Rb2PdF3Br [Amm2]
functional: SevenNet-0 (machine-learned potential)
volume per atom: 24.5 Å³/atom

ordered InSe0.5S0.5 [P63mc], nanosheet, number of layers: 4
functional: HSE06+D3
electron effective mass: 0.19 m_e